MACE-MPA-0 (machine-learned potential) gives TiGeSi in C2/c a volume of 15 Å³/atom. DFT-PBEsol gives VCo₂Sn(110) surface in Fm3̄m (slab thickness = 4.2 Å) a net magnetic moment of 0.0 μB/atom. MACE-MPA-0 (machine-learned potential) gives V₂MoWO₈ in P1 a shear modulus (Hill average) of 72.72 GPa, a Young's modulus (Hill average) of 192.9 GPa, a highest zone-centre vibration of the computed cell of 689.9 cm⁻¹, a Poisson's ratio (Hill average) of 0.327, a longitudinal speed of sound in a polycrystal of 6.569 km/s and a transverse speed of sound in a polycrystal of 3.334 km/s. DFT-PBEsol predicts that copper at the nickel position (Cu_Ni) in nickel(II) aluminate spinel (1 of 4 replaced) has a lattice constant a of 8.071 Å, a mean distance from the doped site to its 4 nearest neighbours of 1.968 Å and a change in volume per atom of 0.086 %. DFT-PBEsol predicts that Ga₂Al₃P₄As(010) surface in Cm (slab thickness = 3.9 Å) has an ionization energy of 5.8 eV. HSE06@PBE predicts that Zn₂SeS in P4̄m2 has a computed band gap of 2.5 eV. DFT-PBEsol predicts that a (001)-oriented slab of In₂Sn (~7 Å thick ({110} of the parent tetragonal lattice)) has a lattice constant a of 4.354 Å, a lattice constant b of 4.922 Å, a mean distance to the nearest neighbour of 3.243 Å and a height between the outermost atoms of 4.807 Å. DFT-PBEsol gives FeCo₂Pt₃(110) surface in P4/mmm (slab thickness = 5.6 Å) a mean distance to the nearest neighbour of 2.597 Å, a distance between the film's outermost nuclei of 3.734 Å and a shortest distance between two atoms of 2.566 Å. DFT (LDA) gives rock-salt titanium(III) nitride(001) surface (slab thickness = 10.5 Å) a surface energy of 1.8 J/m2. DFT-PBE gives Se substituting for P in PbSnPCl in R3m (1 in 7) a substitution energy of -0.4 eV. DFT-PBE predicts that a (100) film of ZrTiSi2 (about 7 Å thick (on the ordered crystal's own axes), with Hf for the outermost Ti) has a work function of 3.7 eV. SCAN predicts that rhombohedral germanium(II) telluride(112̄0) surface (slab thickness = 4.2 Å) has an ionization energy of 4.5 eV.